When Ba₅In₈La₂Sr (I4/mmm, No. 139) (+2% biaxial strain in the (100) plane, other dimensions held) is calculated with HSE06, the electronic density of states near the Fermi level (within about 0.4 eV) is 0.552 states/eV per atom, the E(ε) − E(0) is 6.628 meV atom⁻¹ and the mean in-plane normal stress in the tension-positive convention is 1.390 GPa.